Computed values

Task: estimate the DFT-r2SCAN result for Ag2GaAl2C [P-3].
Answer: D_calc 6.19 g/cm3, energy relative to competing phases 154 meV per atom, cohesive energy 3.86 eV per atom and DOS at E_F 0.20 per eV per atom

Task: estimate the r2SCAN+rVV10 result for Al(NH3)(NH2)F2 [Pc].
Answer: D_calc 2.30 g/cm3, energy relative to competing phases 28 meV per atom and cohesive energy 4.10 eV per atom

Task: estimate the r2SCAN+rVV10 result for KCa4Hg2TlC16 [P3m1].
Answer: D_calc 4.18 g/cm3, energy relative to competing phases 68 meV per atom, cohesive energy 5.83 eV per atom and DOS at E_F 0.31 per eV per atom

Q: What does vdW-DF-cx give for As3Se2 [R-3m]?
A: The D_calc is 5.90 g/cm3, the energy relative to competing phases is 44 meV per atom and the DOS at E_F is 0.45 per eV per atom.